{"compound": "ordered MoS₀.₅SeTe₀.₅", "space_group": "P3m1", "system": "ε_biax = +0.5% in the (0001) plane", "method": "PBE+D3(BJ)", "lowest zone-center optical phonon frequency (negative if imaginary) [cm⁻¹]": 31.17}
{"compound": "2H-silver", "method": "GGA-PBE", "lowest zone-center optical phonon frequency (negative if imaginary) [cm⁻¹]": 65.04}
{"compound": "ZnCr2O4", "space_group": "Fd-3m", "system": "-2.4% biaxial strain in the (001) plane", "method": "rigid-ion Morse (force field)", "remark": "not the ground state", "lowest zone-center optical phonon frequency (negative if imaginary) [cm⁻¹]": 151.0}
{"compound": "Fe4B3", "space_group": "C2/c", "method": "SevenNet-0 (machine-learned potential)", "lowest zone-center optical phonon frequency (negative if imaginary) [cm⁻¹]": 77.62}